At the GW (G₀W₀@r2SCAN) level, BeZnGe2As4 (space group I-4) shows a calculated minimum vertical gap between the valence and conduction bands of 1.70 eV, a Z_VBM of 0.78, a CBM quasiparticle weight Z of 0.78, a calculated band-gap energy (incl. SOC) of 1.36 eV and a calculated minimum direct band gap with spin-orbit coupling of 1.60 eV.
At the DFT-r2SCAN level, V2YbK2RbO8 (space group P-3m1) shows a formation energy per atom of -2.7 eV/atom.